First-principles data

Calculations on MgNaSb (space group P4/nmm) with GW (G₀W₀@LDA) yield a calculated smallest valence-to-conduction band gap at the same k-point of 1.767 eV.

Calculations on Zn3Cd2Se3Te2 (space group R3m) (pressurized to 1 GPa) with GW (G₀W₀@r²SCAN) yield a calculated smallest valence-to-conduction band gap at the same k-point of 1.025 eV.